Calculated properties

With HSE06+D3(BJ), we obtain for Zr2TaSe4STe in Cm a computed band-gap energy of 0.00 eV.

Calculations on the (010) surface of BaCu2P4 in Fddd (12.6 Å slab) with HSE (remark: doubtful: it includes the strain energy of another functional's geometry) yield a surface energy of 0.71 J/m².

Calculations on the (100) surface of Fe2RhAu in I4/mmm (3.8 Å film) with AM05 yield a magnetic moment per atom of 1.71 μB/atom.

Calculations on a neutral vacancy on the Se sublattice (next to 3 Cr) in Cr3GaTiSe8 in R3m (26-atom host supercell) with PBEsol+DMFT yield a maximum long-time d-shell magnetic moment in the paramagnetic phase of 3.736 μB and a largest instantaneous d-shell magnetic moment of 3.886 μB.

Calculations on a Sb substitutional on Ni in wolframite-type NiWO4 (site fraction 1/4) with r²SCAN+rVV10 (remark: not the ground state; doubtful: it includes the strain energy of another functional's geometry) yield a substitutional energy of 2.20 eV.

Calculations on a neutral vacancy on the Ta sublattice (site 1 of 2) in Ti2CrTa3C6 in C2/m (24-atom host supercell) with PBEsol+DMFT yield a maximum long-time d-shell magnetic moment in the paramagnetic phase of 0.694 μB and a largest instantaneous d-shell magnetic moment of 2.014 μB.

With PET-OMAD-S (machine-learned potential), we obtain for the (100) surface of Mg2LaInSi in I4mm (8.8 Å slab) a surface energy of 0.89 J/m².

Calculations on the (100) surface of Ag4Cu in Cmcm (7.9 Å slab) with r²SCAN yield an E_vac − E_F of 4.14 eV.

Calculations on the (001) surface of Cu2In in Cmcm (4.3 Å slab) with BEEF-vdW (remark: doubtful: it includes the strain energy of another functional's geometry) yield a surface energy of 0.69 J/m².

With vdW-DF2, we obtain for the (001) surface of BaAg4As2 in P42/mnm (8.6 Å film) a DOS near E_F (about ±0.2 eV) of 0.252 states/eV per atom.

With HSE, we obtain for the (11-20) surface of SrSn2Te3 in P-3m1 (11.3 Å slab) a computed lowest direct bandgap of 0.830 eV.

Calculations on the (110) surface of V3Cr2Ru in P4/mmm (4.1 Å slab) with GGA-PBEsol yield a DOS near E_F (about ±0.2 eV) of 1.579 states/eV per atom.

With GGA-PBEsol, we obtain for a film, in (001) orientation, of Ba3Pd3Cu (~15 Å thick, indexed on the ordered crystal's axes) an E_vac − E_F of 2.57 eV.

Calculations on a Cd substitutional on Ga in CaMg5Ga2 in Immm (site fraction 1/6) with r²SCAN yield an average bond length at the dopant site (9 nearest neighbors) of 2.981 Å and a ΔV_atom/V_atom of -0.387 %.

With r²SCAN, we obtain for the (110) surface of Ta4VMo in P4/mmm (9.0 Å slab) (remark: doubtful) a DOS near E_F (about ±0.2 eV) of 1.019 states/eV per atom.

Calculations on a neutral vacancy on the Y sublattice (3-fold site) in Y8CTe3S3 in R-3m (30-atom host supercell) with r²SCAN+SOC yield a DOS near E_F (about ±0.4 eV) of 0.504 states/eV per atom.

With GGA-PBEsol, we obtain for a Zn substitutional on Bi in rhombohedral double perovskite Ba2BiSbO6 (site fraction 1/4) (remark: doubtful) a net spin magnetization integrated over the cell of 0.380 μB and a maximum local spin moment of 0.022 μB.

Calculations on NiCo2Se4 in C2/m with HSE yield a computed band-gap energy of 0.00 eV.

Calculations on Ru2Co2PtAl5 in P4mm with BEEF-vdW yield a DOS near E_F (about ±0.4 eV) of 0.476 states/eV per atom, a spin polarization near E_F of 1.69 % and a maximum local spin moment of 0.382 μB.

Calculations on a neutral Mg vacancy (site 1 of 2) in SrMg4La5 in P4/mmm (40-atom cell, from the pure elements) with GGA-PBEsol yield a formation enthalpy of 1.37 eV.

With r²SCAN, we obtain for a neutral Pt vacancy (site 3 of 4) in Pt4CuAl7 in R3m (48-atom cell, from the pure elements) a formation enthalpy of 3.57 eV.

With GGA-PBEsol, we obtain for the (100) surface of Cu2SnTe3 in Imm2 (8.6 Å film) a surface energy of 0.39 J/m².

With GGA-PBEsol, we obtain for TiNbMo2N4 in P-6m2 (remark: without LO-TO splitting) a highest-frequency Γ mode without LO–TO splitting of 630 cm^-1.

With GGA-PBEsol, we obtain for a Ni substitutional on Co in V6RuCo in Pm-3 (site fraction 1/4) a DOS near E_F (about ±0.4 eV) of 0.934 states/eV per atom.